rhombohedral SnZnSSe (space group R3m, No. 160), two-dimensional (2D) nanosheet, number of layers: 1; rev-vdW-DF2; formation enthalpy -0.46 eV per atom
GeSiCSn (space group R3m); DFT-PBE; formation enthalpy 0.40 eV per atom
trigonal Cd12S9Te2Se (space group P31m, No. 157); DFT (r2SCAN); formation enthalpy -0.73 eV per atom
Si3GeO8 (space group P3m1); r2SCAN+D3(BJ); formation enthalpy -2.64 eV per atom
cubic WSBr (space group F-43m, No. 216); DFT-PBE; formation enthalpy -0.62 eV per atom
monoclinic Ge2Sb2Te5 (space group Cm, No. 8); DFT (LDA) (remark: doubtful: it includes the strain energy of another functional's geometry); formation enthalpy -0.01 eV per atom [experimental value: Ge2Sb2Te5 (layered tetradymite-like, P-3m1): formation enthalpy -96.16 kJ/mol (298 K, silver-saturated, extrapolated from 455-505 K, EMF of galvanic cells)]
rhombohedral BiSbSTe2 (space group R3m, No. 160), two-dimensional (2D) nanosheet, number of layers: 1; PBE+D3(BJ); formation enthalpy -0.19 eV per atom
rhombohedral NbSiC2 (space group R3m, No. 160); DFT (r2SCAN); formation enthalpy 0.02 eV per atom